First-principles data

Within DFT-PBE, Cs₂NaLiSiO₄ [No. 1] is found to have a mixing energy relative to Cs₂Li₂SiO₄ and Cs₂Na₂SiO₄ in the P-1 structure of 17.21 meV per atom.